Simulation summary

gas-phase reaction GaMe2(OiPr) → GaHMe2 + Me2CO / transition-state theory on ωB97M(2)//PBE0-D3(BJ) (remark: not checked against measurements; the saddle lies below the separated products) / log10 of the high-pressure-limit unimolecular rate constant k∞ in s⁻¹ at 200 °C: -1.0 / log10 of the high-pressure-limit unimolecular rate constant k∞ in s⁻¹ at 300 °C: 1.5 / log10 of the high-pressure-limit unimolecular rate constant k∞ in s⁻¹ at 400 °C: 3.2
N₂ adsorbed on a clean amorphous InGaZnO₄ surface, coverage 0.86 per nm², intact / r2SCAN+rVV10 (remark: one small patch, and a learned potential made the glass) / length of the shortest adsorbate-to-surface N-Zn bond: 2.27 Å / largest change in N-N bond length on adsorption: 0.000 Å
surface reaction SiF(CH₃)₂_ads → SiFCH₃_ads + CH₃_ads over Ru(0001) / harmonic transition-state theory on optB88-vdW//rev-vdW-DF2 (remark: the same calculation in rev-vdW-DF2 missed its lab check on barriers) / lg(k_fwd/s⁻¹) at 200 °C: 10.1 / lg(k_fwd/s⁻¹) at 300 °C: 10.5 / lg(k_fwd/s⁻¹) at 400 °C: 10.9 / log10 of the reverse reaction rate per site in s⁻¹ at unit coverages and 300 °C: 6.8
amorphous MgSiO3, one H2 molecule, at one cell's bottleneck, in a ring of 2 Mg, 3 Si and 5 O atoms, centred 1.98 Å from the nearest atom of the undisturbed glass, closest contact H to O 1.96 Å / r2SCAN+rVV10 (remark: a learned potential made the glass; bonds of the glass change) / hop length: 4.4 Å / maximum host-atom displacement between the endpoints of the migration step: 1.3 Å / activation energy for that single hop out of the shallower well (coarser computational settings): 0.33 eV / hopping barrier for that one jump from its deeper minimum, using coarser settings: 1.00 eV
clean (110) surface of tungsten, reaction HfCl4 → HfCl3* + Cl* at a full inhibitor layer of ethanol (bound by EtOH → C2H5O* + ½ H2; 6.7 per nm²), less one molecule per cell,, 1.48 nm² cell, gas at 10 Pa / transition-state theory on r2SCAN+rVV10 (remark: not checked against measurements; from a constrained structure, not a true saddle; the inhibitors move aside, over an unknown barrier; the reference layer relaxed to a lower form; the top may be a constrained point on the way into the layer; with estimated vibrations) / Arrhenius activation energy for reaction from the adsorbed state (250 °C): 0.43 eV / log10 of the pre-exponential factor for the reaction from the adsorbed state in s⁻¹ at 250 °C: 12.1 / log k (base 10, k in s⁻¹) for the surface reaction from the adsorbed state at 250 °C: 8.0 / common logarithm of the rate coefficient for the reverse process (per second) at 250 °C: -5.0 / decadic logarithm of the reaction probability per incident molecule at 250 °C: -5.8
gaseous OsOF2, name: difluorooxoosmium / ωB97M-V without VV10//ωB97X-D3(BJ) / net dipole moment: 0.88 D
CHNH* → HCN* + H* on Mo(110) / harmonic transition-state theory on RPBE//rev-vdW-DF2 / lg(k_fwd/s⁻¹) at 200 °C: 3.6 / lg(k_fwd/s⁻¹) at 300 °C: 5.3 / lg(k_fwd/s⁻¹) at 400 °C: 6.5 / log10 of the reverse reaction rate per site in s⁻¹ at unit coverages and 300 °C: -1.5
N-for-O substitution in amorphous In-Ga oxide with 1 In to every 1 Ga, charge 0, with N bonded to Ga at 1.87 Å, Ga at 1.90 Å, In at 2.11 Å / r²SCAN (remark: a learned potential made the glass) / net atomic charge of that N from Bader analysis: -1.18 e
clean Si(001)-2×1, strained by −1.5% in its plane, reaction Ge (adatom) + Si (top layer) → Ge (top layer) + Si (adatom) (an adatom's exchange into the top layer), 2.29 nm² cell / r2SCAN+rVV10 (remark: not checked against measurements; a bare dimer is flat rather than buckled in some state; a spin crossing wasn't calculated; its electronic state is in doubt) / Ea: 1.30 eV / activation energy of the reverse reaction: 1.00 eV
β-Si₃N₄(0001) substrate with reactive-site densities of 6.0 NH₂/nm² and 6.0 NH/nm², reaction N-H* + N-Si(SiCl3)Cl2* → (N)2Si(SiCl3)Cl* + HCl (later ligand exchange; following N-H* + Si2Cl6 → N-Si(SiCl3)Cl2* + HCl; the grafted Si is bonded to one NH of the surface; SiCl3 = trichlorosilyl), 1.50 nm² cell / rev-vdW-DF2//r2SCAN+rVV10 (remark: not checked against measurements; may be largely strain; other bonds change too) / reaction energy including product desorption: 1.76 eV / reaction energy to the adsorbed products, before desorption: 0.72 eV / ΔE_des of the gaseous product: 1.03 eV
amorphous indium-zinc oxide (2:1 In:Zn), O atom (bonded to 1 In and 3 Zn; 2.94 Å from the defect) at an O vacancy holding two H (charge +2; as one H on metal and a hydroxyl; the missing O was bonded to 2 In and 2 Zn; nearest metals In at 2.0 Å, Zn at 2.1 Å, In at 2.7 Å, Zn at 3.3 Å and Zn at 3.4 Å) / r²SCAN (remark: such values missed their lab check; a learned potential made the glass) / ¹⁷O C_Q: -0.53 MHz / ηQ: 0.51
gas-phase dissociation SiH3(NSi2H6)⁺ → SiH3 + NSi2H6⁺ (rearranged) / ωB97M-V//ωB97X-D3(BJ) (remark: not checked against measurements) / 0 K dissociation energy: 1.28 eV
5-atom Ag nucleus on an Ir(111) substrate, lowest form found, unreacted with the surface / GGA-PBEsol (remark: the same calculation in r2SCAN+rVV10 missed its lab check) / −E_form per atom of the adsorbed cluster, relative to isolated adatoms (positive = stable): 0.16 eV / ΔE for detaching one adatom to infinite separation on the surface: 0.27 eV / formation energy per atom relative to the bulk metal: 0.06 eV / binding energy per atom relative to free atoms (positive = bound): 3.03 eV / fragmentation energy, N → 3 + 2 atoms, both fragments adsorbed: 0.38 eV
titanium disilicide (Fddd, No. 70), vacancy-assisted aluminum migration, on Si's site, paired with a vacancy of Si, axes a < b < c, rich limits set by the pure elements or spontaneous vacancies, ignoring other compounds / optB86b-vdW on r2SCAN geometries (remark: the same calculation in r2SCAN missed its lab check; diffusion in real samples may be far faster) / Ea for diffusion, equilibrium cv, Ti-rich: 2.36 eV / Ea for diffusion, equilibrium cv, Si-rich: 3.18 eV
(100)-oriented freestanding β-Ga₂O₃ (C2/m) film 6 cation layers thick, indexed on a 12.2 × 3.0 × 5.8 Å cell, 2×1 cell, with 1 × (O replaced by 2 Cl) on each face per 35 Å² cell / LDA on r2SCAN+rVV10 geometries (remark: not checked against measurements) / surface energy γ (mean of both faces, relative to the crystal and free HCl and H2O at 0 K): 0.5 J/m² / energy relative to the bulk β (C2/m) phase and free HCl and H2O at 0 K: 86.6 meV per cation / ΔE per O → 2 Cl exchange vs. the bare slab (HCl in, H₂O out, negative if favorable): -0.669 eV / magnitude of the vacuum-level offset between the two faces: 0.00 eV
HfO₂(001) (monoclinic, clean surface), C atom (bonded to 3 H and C; one of 2 alike) of intact adsorbed acetylacetone (enol), coverage 0.95 per nm² / r2SCAN ΔSCF on r2SCAN+rVV10 geometries (remark: not checked against measurements; the surface is metastable, as it has a lower form; at best metastable, as a reacted form is lower; a bond of the surface opens) / C 1s core-level shift with respect to C bound to 3 H and one C in gas-phase acetylacetone, 1.50 Å from its non-hydrogen neighbour: -0.80 eV / initial-state part of the C 1s shift (relative to C bonded to 3 H and C in gaseous Hacac, 1.50 Å from its heavy neighbour): 0.28 eV / final-state (screening) part of the C 1s shift (relative to C bonded to 3 H and C in gaseous Hacac, 1.50 Å from its heavy neighbour): -1.08 eV
gaseous C2H3Cl⁺, doublet, cation of: chloroethylene / ωB97X-D3(BJ) / bond length between C and H: 1.086 Å / C–C separation: 1.395 Å / bond length between C and Cl: 1.635 Å
the reaction SiHN(C(CH3)(NCH3))(CH3)* → Me-amd* + SiH* on Cu(111), Me-amd: N,N'-dimethylacetamidinate / optB88-vdW//rev-vdW-DF2 (remark: not checked against measurements) / reaction energy at infinite separation of the adsorbed species: 0.35 eV
V2AlC MAX phase (P63/mmc) / r2SCAN + Boltzmann transport (remark: this method missed its lab check) / phonon-limited electron mean free path at 295 K along the a axis, calculated as ρλ divided by the phonon-limited resistivity: 6.36 nm / electron mean free path λ along c at 295 K, from the ρλ product and the phonon-limited resistivity: 5.12 nm / λe along a (current-weighted, T = 295 K): 7.53 nm / c-axis electron mean free path at 295 K (current-weighted average): 5.85 nm
amorphous phase of In-Ga-Zn-O with 10:1:1 cation stoichiometry, O atom (bonded to 3 In and 1 Ga; 2.67 Å from the defect) at interstitial H (charge +1; as a hydroxyl; nearest metals In at 2.5 Å, In at 2.7 Å, Ga at 2.7 Å, In at 2.8 Å and In at 2.9 Å) / r²SCAN (remark: not checked against measurements; a learned potential made the glass; includes a lasting rearrangement of the glass; without the cell's charged background, about 0.2 eV higher per unit of positive charge; with the core hole its sign may differ) / initial-state contribution to the O 1s binding energy shift from the average over O atoms in the defect-free film: -0.15 eV / initial-state contribution to the O 1s binding energy shift, referenced to the same atom with no defect present: 0.16 eV
simulation model 2 of a non-crystalline HfO₂ layer over non-crystalline SiO₂, O atom (bonded to 1 Si at 1.65 Å and 2 Hf at 2.01 to 2.28 Å; 0.5 Å into the amorphous HfO2 from the interface) in a stack / HSE (remark: one small model of the interface) / ground-state IAO charge of O: -0.83 e
α-cristobalite SiO₂(101) (4.9 single silanols/nm²), ordered monolayer of the aminosilane C10H12F5NSi (O-H* + R-SiMe2(NMe2) → O-SiMe2R* + HNMe2, R = pentafluorophenyl), 2.45 molecules per nm², 2 per cell / optB88-vdW on rev-vdW-DF2 geometries (remark: not checked against measurements) / energy change per molecule on reaction of the gas with the uncoated surface (negative if energy is released): -1.27 eV
N2 adsorbed on a free monolayer of h-BN, coverage 0.74 per nm², intact / r2SCAN+rVV10 (remark: not checked against measurements) / adsorbate binding energy Eb (more negative = stronger binding): -0.11 eV
single Rh atom on unsupported pristine trigonal-prismatic (1H) monolayer MoS₂ at 6% equibiaxial tensile strain, where it lands, in a periodic sheet of 81 atoms / HSE06+rVV10 on r2SCAN+rVV10 geometries / highest occupied level relative to vacuum on the atom side: -5.80 eV / LUMO energy relative to the vacuum level on the atom's side: -5.11 eV
HfO₂ (polar orthorhombic Pca2₁) doped with Ca on 9.38% of the cation sublattice and charge-balanced by vacancies on 4.69% of O sites, stress-free, one quasi-random Hf29Ca3O61 cell, uniform polarization reversal through the tetragonal structure / HSE06 on r2SCAN+rVV10 geometries (remark: not checked against measurements; the polar phase is strongly distorted; a more distorted form of the stress-free polar phase is lower; the tetragonal structure is distorted; the reversed state isn't stable) / Eb to reach the tetragonal phase: 8.2 meV per formula unit
wurtzite ZnO with 8.33% Li and 8.33% Ga on the cation sublattice, stress-free, one quasi-random Zn40Li4Ga4O48 cell / LDA (remark: the same calculation in r2SCAN+rVV10 missed its lab check) / basal-plane high-frequency permittivity ε∞,11, 3 ∥ c: 4.81 / ion-clamped dielectric constant parallel to c: 4.85
dissociative electron ionisation of an isolated C₅F₁₂ molecule into CF₃CF₂CF₂CF₂CF₂⁺, atomic fluorine and 2 outgoing electrons, parent molecule: perfluoropentane / r2SCAN-D4//ωB97X-D3(BJ) / reaction threshold energy from thermochemistry at 0 K: 13.99 eV
SiHOCH3 adsorbed on Si-terminated NbSi2(10-12) / optB88-vdW//rev-vdW-DF2 (remark: the same calculation in rev-vdW-DF2 missed its lab check; the surface itself rearranges) / ΔE_form (ref. CH₄(g), H₂O(g), SiH₄(g), H₂(g)): -0.60 eV
gaseous Pd(hfac)⁻, singlet, anion of: (hexafluoroacetylacetonato)palladium / r2SCAN-D4//ωB97X-D3(BJ) / E(triplet) − E(singlet): 0.23 eV
amorphous Al₂O₃ surface bearing 7.2 OH groups per nm², inhibitor layer of 2,2,6,6-tetramethyl-3,5-heptanedione (enol) (bound by Hthd + OH* → C11H19O2* + H2O), 1.11 nm² cell / HSE06-D3(BJ)//r2SCAN+rVV10 (remark: r2SCAN+rVV10 missed its lab check on layers' densities and losses; one patch of a glass that a learned potential made; the slab has a lower form) / saturation coverage, until sites run out or further molecules gain over 1.0 eV less than the first: 1.8 molecules per nm²
In-substituted wurtzite Al₀.₆₇Sc₀.₃₃N (16.7% cation-site substitution), stress-free, one quasi-random Al24Sc16In8N48 cell, single domain / r²SCAN (remark: not checked against measurements) / piezoelectric coefficient e33: 2.16 C m⁻² / piezoelectric coefficient e31: -0.66 C m⁻² / piezoelectric coefficient e15: -0.26 C m⁻² / e31,f: -1.94 C m⁻²
tetragonal (P42/nmc) HfO2 with Ce on 6.25% of the cation sites, clamped to the polar phase's (111) plane at 0% biaxial strain, in its own lowest orientation, one quasi-random Hf30Ce2O64 cell / r2SCAN+rVV10 / average transverse effective charge Z*T of Ce: 5.34 e / average transverse effective charge Z*T of Hf: 5.30 e / average transverse effective charge Z*T of O: -2.65 e